First-principles data

| Formula | Space group | Theory | Net moment [μB per atom] |
|---|---|---|---|
| CuC2S2 | C2/m | r2SCAN+rVV10 | 0.0 |